Simulation summary

Q: What does hybrid DFT (HSE06) give for silver at an interstitial site in tetragonal ordered Ga0.5Al0.5Sb (P-4m2) (alloy with an ordered atomic arrangement)?
A: The closest silver–gallium distance, charge state +1 is 2.75 Å.